Calculated properties

Q: What does r²SCAN give for FeCo$_{5}$Ga$_{2}$ (No. 123)?
A: The density is 8.84 g/cm³, the energy above competing phases is -3 meV/atom, the cohesive energy is 4.42 eV/atom and the states at Fermi level is 0.28 per eV per atom.

Task: estimate the r²SCAN result for the (11-22) surface of Ba2H3I (P-3m1).
Answer: surface energy 0.42 J/m2

Task: estimate the r²SCAN result for a (011)-oriented surface of La$_{3}$Th$_{3}$Si$_{4}$ (No. 38).
Answer: surface energy 1.15 J/m2

Q: What does r²SCAN give for NaCl-type CaTe?
A: The shear modulus is 26 GPa and the Young's modulus is 65 GPa.

Q: What does the RPA on the spins' coupling (on r²SCAN+U's orbitals) give for kosmochlor (NaCrSi$_{2}$O$_{6}$) (remark: too small to rank the orders)?
A: The lead of parallel spins by the RPA is 0.0 meV per magnetic atom.

Q: What does r²SCAN give for a (10$\bar{1}$2)-oriented surface of Zr$_{2}$PbC MAX phase?
A: The surface energy is 1.67 J/m2.

Q: What does r²SCAN+rVV10 give for ordered Cd$_{0.8}$Zn$_{0.2}$S (No. 160)?
A: The bulk modulus is 65 GPa.

Task: estimate the r²SCAN result for the (105) surface of CaNi2SiAs (I4mm) (no spin).
Answer: surface energy 1.16 J/m2